Task: estimate the HSE06 hybrid DFT result for the (100) surface of CoAu3Cu2Sn6 (C2/m) (19.4 Å film).
Answer: electronic density of states near the Fermi level (within about 0.2 eV) 0.356 states/eV per atom

Q: What does HSE06 hybrid DFT give for the (111) surface plane of Zr3Sn intermetallic (Pm-3m, #221) (15.3 Å slab)?
A: The electronic density of states near the Fermi level (within about 0.2 eV) is 0.798 states/eV per atom.

Task: estimate the r2SCAN meta-GGA result for the (101) surface of Ca4PtAu (P4/mmm) (8.1 Å film).
Answer: electronic density of states near the Fermi level (within about 0.2 eV) 0.438 states/eV per atom

Task: estimate the DFT (PBEsol) result for the (0001) surface of Zr3N2 (R-3c) (5.2 Å film).
Answer: electronic density of states near the Fermi level (within about 0.2 eV) 1.076 states/eV per atom

Q: What does r2SCAN+D3(BJ) give for the vanadium molybdenum sulfide V2MoS6 (C2/m, #12)?
A: The electronic density of states near the Fermi level (within about 0.2 eV) is 0.365 states/eV per atom.

Q: What does HSE06 hybrid DFT give for the (010) surface plane of nickel silver selenide NiAgSe3 (C2/m, #12) (11.6 Å slab)?
A: The electronic density of states near the Fermi level (within about 0.2 eV) is 0.320 states/eV per atom.

Q: What does r2SCAN meta-GGA give for a (110)-oriented Nb2CN surface (Cmc2_1, #36) (12.4 Å slab)?
A: The electronic density of states near the Fermi level (within about 0.2 eV) is 0.451 states/eV per atom.

Task: estimate the DFT (PBEsol) result for LuRhSn intermetallic (P-62m, #189).
Answer: electronic density of states near the Fermi level (within about 0.2 eV) 0.585 states/eV per atom

Task: estimate the MS-B86bl result for the (110) surface of CaIn3Bi2 (C2/c) (11.2 Å film).
Answer: electronic density of states near the Fermi level (within about 0.2 eV) 0.292 states/eV per atom

Task: estimate the DFT (PBEsol) result for a (001)-oriented film of iron arsenide FeAs (approx. thickness 9 Å, Sb instead of the outermost As).
Answer: electronic density of states near the Fermi level (within about 0.2 eV) 0.830 states/eV per atom, DOS spin polarization near EF -39.29 % and maximum atom-resolved spin moment 1.995 μB

Task: estimate the r2SCAN meta-GGA result for a (10-10)-oriented film of Mg2Co3Ga intermetallic (around 8 Å in thickness, indices relative to the ordered structure's axes).
Answer: electronic density of states near the Fermi level (within about 0.2 eV) 0.518 states/eV per atom, DOS spin polarization near EF -15.62 % and maximum atom-resolved spin moment 1.753 μB

Task: estimate the vdW-DF2 result for Y4Ag3Zn intermetallic (P4/mmm, #123).
Answer: electronic density of states near the Fermi level (within about 0.2 eV) 0.756 states/eV per atom

Q: What does r2SCAN meta-GGA give for the (110) surface of MgTiZn2 (Fm-3m) (4.5 Å film)?
A: The electronic density of states near the Fermi level (within about 0.2 eV) is 0.935 states/eV per atom.

Task: estimate the DFT-LDA result for a sheet of WSnS4 (Pmmn) (2 layers).
Answer: electronic density of states near the Fermi level (within about 0.2 eV) 0.321 states/eV per atom

Task: estimate the HISS result for the (11-20) surface of CoNiCu3 (R3m) (3.7 Å film).
Answer: electronic density of states near the Fermi level (within about 0.2 eV) 0.229 states/eV per atom, DOS spin polarization near EF -5.39 % and maximum atom-resolved spin moment 2.292 μB

Task: estimate the HSE12 result for CoNi5 intermetallic (P4/mmm, #123).
Answer: electronic density of states near the Fermi level (within about 0.2 eV) 0.333 states/eV per atom, DOS spin polarization near EF -43.35 % and maximum atom-resolved spin moment 2.140 μB

Q: What does HSE06 hybrid DFT give for the (001) surface of Sr4Au2N (I4/mmm) (15.7 Å film) (remark: doubtful)?
A: The electronic density of states near the Fermi level (within about 0.2 eV) is 0.439 states/eV per atom.

Q: What does r2SCAN meta-GGA give for the (101) surface plane of Mg2Pd intermetallic (I4/mcm, #140) (10.5 Å slab)?
A: The electronic density of states near the Fermi level (within about 0.2 eV) is 0.411 states/eV per atom.

Task: estimate the HSE06 hybrid DFT result for the (110) surface plane of HfVAu4 intermetallic (P4/mmm, #123) (7.4 Å slab).
Answer: electronic density of states near the Fermi level (within about 0.2 eV) 0.362 states/eV per atom, DOS spin polarization near EF -20.75 % and maximum atom-resolved spin moment 2.518 μB

Q: What does r2SCAN meta-GGA give for the (110) surface of YZn4Ga2 (Cmmm) (3.9 Å film)?
A: The electronic density of states near the Fermi level (within about 0.2 eV) is 0.586 states/eV per atom.

Task: estimate the r2SCAN meta-GGA result for a (100)-oriented In4GeS3 surface (Pmmn, #59) (8.3 Å slab).
Answer: electronic density of states near the Fermi level (within about 0.2 eV) 0.395 states/eV per atom

Q: What does r2SCAN+rVV10 give for MgAg2Cu intermetallic (I-4m2, #119)?
A: The electronic density of states near the Fermi level (within about 0.2 eV) is 0.278 states/eV per atom and the ⟨vF⟩ is 12.73 10⁵ m/s.

Task: estimate the DFT (PBEsol) result for the (101) surface plane of Ru2CoAl2 intermetallic (I4/mmm, #139) (9.0 Å slab).
Answer: electronic density of states near the Fermi level (within about 0.2 eV) 1.075 states/eV per atom, DOS spin polarization near EF -38.50 % and maximum atom-resolved spin moment 1.770 μB

Q: What does HISS give for the (110) surface of IrNiCuAl (F-43m) (8.2 Å film)?
A: The electronic density of states near the Fermi level (within about 0.2 eV) is 0.342 states/eV per atom.

Task: estimate the HSE06 hybrid DFT result for a (101) film of BaSr2In3 (about 8 Å thick ({310} on the underlying cubic axes), with Tl for the outermost In).
Answer: electronic density of states near the Fermi level (within about 0.2 eV) 0.530 states/eV per atom

Task: estimate the mBEEF result for the (10-10) surface plane of Mg3Pd2Ag3 intermetallic (P-62m, #189) (12.6 Å slab).
Answer: electronic density of states near the Fermi level (within about 0.2 eV) 0.300 states/eV per atom

Q: What does DFT (PBEsol) give for a (10-10)-oriented film of V6Au intermetallic (slab thickness ca. 10 Å, Miller indices {541} in the underlying cubic lattice, Nb substitution at the outermost V positions)?
A: The electronic density of states near the Fermi level (within about 0.2 eV) is 1.099 states/eV per atom.

Task: estimate the HSE06 hybrid DFT result for WMo2Co2 (I4mm).
Answer: electronic density of states near the Fermi level (within about 0.2 eV) 0.421 states/eV per atom, DOS spin polarization near EF -11.97 % and maximum atom-resolved spin moment 1.690 μB

Q: What does DFT-LDA give for a (100)-oriented β-MoGe2 surface (9.9 Å slab)?
A: The electronic density of states near the Fermi level (within about 0.2 eV) is 0.594 states/eV per atom.

Task: estimate the HISS+SOC result for the (11-20) surface plane of calcium lanthanum phosphide CaLa2P (R-3m, #166) (6.0 Å slab).
Answer: electronic density of states near the Fermi level (within about 0.2 eV) 1.167 states/eV per atom

Q: What does MS-PBEl give for the (110) surface plane of Hf2ZnIn intermetallic (P4/mmm, #123) (4.3 Å slab)?
A: The electronic density of states near the Fermi level (within about 0.2 eV) is 1.643 states/eV per atom.

Task: estimate the BEEF-vdW result for a sheet of ScIn2Se4 (R-3m) (2 layers).
Answer: electronic density of states near the Fermi level (within about 0.2 eV) 0.618 states/eV per atom